Calculated properties

bilayer of a-Al$_2$O$_3$ on top of a-InGaZnO$_4$, O atom (bonded to 1 H at 0.99 Å, 1 Ga at 1.91 Å and 1 Zn at 1.98 Å; bonded to the added H; 1.5 Å into the amorphous InGaZnO4 from the interface) at Fe on Ga's site with added H (charge +1; spin moment 5 μB; 1.6 Å into the amorphous InGaZnO4 from the interface) in a stack by r2SCAN ΔSCF on HSE06 geometries (remark: atoms' shifts narrowly missed their lab check; one small model of the interface; the mean of any spin-split line) => E$_B$ − ⟨E$_B$⟩ for O 1s (average taken inside the amorphous InGaZnO$_4$ without the defect) 1.81 eV
Cl transfer from adsorbed SiCl₂CH₃ to the Mo/Si-terminated tetragonal MoSi₂(110) surface to give SiClCH₃* and Cl* by harmonic transition-state theory on rev-vdW-DF2 (remark: this method missed its lab check on barriers) => log₁₀ of the forward rate constant k$_f$ (s⁻¹) at 200 °C 12.2, log₁₀ of the forward rate constant k$_f$ (s⁻¹) at 300 °C 12.3, log₁₀ of the forward rate constant k$_f$ (s⁻¹) at 400 °C 12.5, log10 of the reverse rate coefficient in s⁻¹ per surface site at 300 °C, for unit coverages of the reacting species 10.1
an extra Rh atom in amorphous GeSe, mean over cells' lowest sites by HSE06 on r2SCAN geometries (remark: not checked against measurements; a learned potential made the glass; charge or spin leaves the guest in some cells) => (0/-) charge transition level above the VBM 0.75 eV
H-covered Ge(110), reaction H* + H* → H2(g) (recombinative desorption) at two top atoms that face each other across a trough (Ge-H and Ge-H), surface supercell of 1.36 nm² by rev-vdW-DF2//r2SCAN+rVV10 (remark: r2SCAN+rVV10 missed its lab check on barriers) => reaction barrier 1.47 eV, reverse activation barrier measured from the adsorbed final state 0.11 eV
reaction Ru(acac)2(CO)2(g) + 2 SiH4(g) → Ru(s) + 2 SiH3OC(CH3)(CHC(CH3)(O))(g) + CHCOH(g) + 1/2 O2(g), acac: acetylacetonate by CCSD(T) with measured sublimation enthalpies => Δ$_r$H(298 K) 3.85 eV
4H polytype of SiC (P6₃mc) with sulfur substituted for 2.78% of its carbon atoms (1.3×10²¹ dopants per cm³), q = 0 dopants repeated periodically, hexagonal site bonded to 4 Si, r2SCAN lattice constants of the undoped host, Cₛ site symmetry, spin-orbit omitted by TASK on r2SCAN geometries (remark: not checked against measurements; another form is close in energy, and other methods may prefer it) => calculated average energy of the dopant-induced band in the gap above E$_v$ 2.20 eV, calculated energy of the in-gap impurity band bottom with respect to the valence band edge 1.93 eV, calculated highest energy of the in-gap dopant band relative to the VB edge 2.45 eV, in-gap impurity band (IB) occupancy 100 %, projection of the in-gap impurity band onto the S atom 3 %, proportion of the impurity-induced gap states on the sulfur atom's nearest neighbours 24 %
single Au atom inserted into an amorphous SiN:H network with 20 at.% H, charge +1, Fermi level at the gap centre, ⟨lowest-energy site⟩ averaged over the simulation cells by DD-PBE0 on r2SCAN geometries (remark: not checked against measurements; the glass is a bond-switching model; the guest binds to a flaw of the glass in some cells) => solution energy relative to a free gold atom -1.50 eV
monoclinic ZrO$_2$, Zr-site Nb next to an O-site vacancy, charge +2, spin 1/2, on the O site with 3 Zr at a mean 2.09 Å, about C1 symmetry, nucleus: Zr with 7 O at 2.05 to 2.28 Å, 3.4 Å from the atom with the most spin by PBEsol on HSE06 geometries => N↑ − N↓ in the atom's Voronoi cell 0.009 electrons
In-Ga-Zn oxide (amorphous, 3:2:1 metal atomic ratio), In atom (neighbours O at 2.14, 2.14, 2.15, 2.40 and 2.49 Å; H at 1.80 Å; nearest metal In at 3.16 Å; 1.8 Å from the defect) at an O vacancy holding one H (charge +1; as H on metal; the missing O was bonded to 3 In; nearest metals In at 2.0 Å, In at 2.5 Å, In at 3.2 Å, In at 3.3 Å and Ga at 3.5 Å) by HSE06 ΔSCF on r2SCAN geometries (remark: not checked against measurements; a learned potential made the glass; without the cell's charged background, about 0.2 eV higher per unit of positive charge) => XPS chemical shift ΔE$_b$ of the In 3d level relative to its mean in the defect-free film 0.03 eV
nitrided SiO2 on Si(001), O atom (bonded to 2 Si at 1.63 to 1.64 Å with an angle of 152°; 1.6 Å from the defect's centre; 5.5 Å into the amorphous SiO2 from the other interface) at a Si dangling bond (backed by three O) (charge 0; spin moment 1 μB; 5.9 Å into the amorphous SiO2 from the interface) in a stack by HSE06 ΔSCF (remark: atoms' shifts narrowly missed their lab check; one small model of the interface; the mean of any spin-split line) => O 1s binding energy shift with respect to the same atom without the defect -0.13 eV
otherwise unpassivated InN(10$\bar{1}$0) surface, reaction Ga(CH3)2* → GaCH3* + CH3* (decomposition of an adsorbed fragment; the group's CH3 moves to a surface In atom that is three or more bonds from its site, and its Ga atom bonds to a surface N atom that is two bonds from its site) at two bonded surface atoms (In-H and N-Ga(CH3)2), surface supercell of 1.61 nm² by r2SCAN+rVV10 (remark: this method missed its lab check on barriers) => reaction barrier 0.39 eV, backward reaction barrier 0.44 eV
clean hexagonal La$_2$O$_3$(0001), surface O atom (bonded to 4 La; 1.0 Å below the adsorbate-free surface's top heavy atom) beside reacted Si2H6 (split into SiH3 (on O) and SiH3 (on La)), 0.83 nm⁻² coverage by HSE06 ΔSCF on r2SCAN+rVV10 geometries (remark: its lab check passed, but had no case like this; the substrate's O line converged slowly; other products may be lower; a little less sure, as it converged slowly) => oxygen 1s core-electron binding energy shift (ΔCEBE) from the same level in the substrate -0.18 eV
vacant O site near the boundary between non-crystalline HfO$_2$ and non-crystalline In$_3$GaZn$_2$O$_8$, 2.0 Å into the amorphous In3GaZn2O8 from interface 2, total charge 0, reaction: the O vacancy + H2 → 2 H on its cations by DFT-r2SCAN (remark: one path at one site in one model; only one step of a longer route, starting from an intermediate; not checked against measurements) => forward activation energy 0.61 eV, activation energy for the reverse reaction, E$_a$,r 0.79 eV, energy difference between final and initial states, E$_f$ − E$_i$ -0.18 eV
bare Cu(100) substrate, ordered monolayer of the alcohol C18H38O (R-OH → RO* + ½ H2, R = octadecyl), coverage 3.94 molecules nm⁻², 1 per surface cell by rev-vdW-DF2 (remark: not checked against measurements) => energy of reaction per attached molecule starting from the unfunctionalised substrate and the gas (negative if downhill) -1.86 eV, monolayer formation energy per unit area from the uncoated surface and the gas (negative if favourable) -7.3 eV/nm², work function of the surface without the monolayer 4.82 eV
Mo3 Si1 (Pm$\bar{3}$n), Mo-site Rh, element-rich limits at μ$_i$ = μ$_i$(pure element) or where a vacancy formation energy reaches zero, other compounds neglected by PBEsol on r2SCAN geometries (remark: not checked against measurements) => Rh impurity formation energy in the Mo-rich limit, referenced to bulk Rh 0.72 eV, Rh impurity formation energy in the Si-rich limit, referenced to bulk Rh 0.22 eV
a-In-Zn-O (cation ratio In:Zn = 1:2), O atom (bonded to 1 In and 3 Zn; 3.24 Å from the defect) at an O vacancy with one H 3.9 Å away (charge -1; as H on metal; the missing O was bonded to 1 In and 3 Zn; the metals nearest to the vacant site are In at 1.7 Å, Zn at 1.8 Å, In at 2.4 Å, In at 2.5 Å and Zn at 3.2 Å) by DFT-r2SCAN (remark: such values missed their lab check; a learned potential made the glass; it may ionize in a larger cell; metals trap two of the electrons, and in HSE06 such forms are almost never as stable as charge +1; includes a lasting rearrangement of the glass) => C_Q(¹⁷O) -3.37 MHz, electric field gradient asymmetry parameter 0.74